First-principles data

When CsClF in I4/mmm is calculated with r2SCAN, the total (electronic + ionic) dielectric constant is 9.3.
When SrLiIBr$_2$ in P6$_3$/mmc is calculated with r2SCAN, the total (electronic + ionic) dielectric constant is 11.6.
When Be$_2$RbF$_5$ in P31m is calculated with r2SCAN, the total (electronic + ionic) dielectric constant is 5.1.
We ran r2SCAN on HfSrRb$_2$O$_4$ in Pc and found that its total (electronic + ionic) dielectric constant is 6.2.
We ran HSE06 on BiB$_2$O$_4$F in P3$_2$ and found that its total (electronic + ionic) dielectric constant is 13.3.
We ran r2SCAN on SnTiO$_4$ in Cmm2 and found that its total (electronic + ionic) dielectric constant is 28.5.
When vanadium dioxide fluoride in Cc is calculated with r2SCAN+rVV10, the total (electronic + ionic) dielectric constant is 30.7.
When CaTl$_4$Br$_6$ in C2/m is calculated with r2SCAN+rVV10, the total (electronic + ionic) dielectric constant is 11.0.
We ran r2SCAN on Pr4O5Se in Cm and found that its total (electronic + ionic) dielectric constant is 28.1.
When Li2(BH4)Br in Pna21 is calculated with r2SCAN, the total (electronic + ionic) dielectric constant is 5.7.
When spinel lithium orthomolybdate is calculated with r2SCAN, the total (electronic + ionic) dielectric constant is 10.9. In the lab, Li2MoO4 (R-3) shows a static permittivity of 5.5 (ceramic, microwave frequency, sintered at 540 C).
When BiNaO$_2$ in C2/c is calculated with r2SCAN, the total (electronic + ionic) dielectric constant is 17.8.
When VAlSr$_2$O$_6$ in Fm$\bar{3}$m is calculated with r2SCAN, the total (electronic + ionic) dielectric constant is 40.5.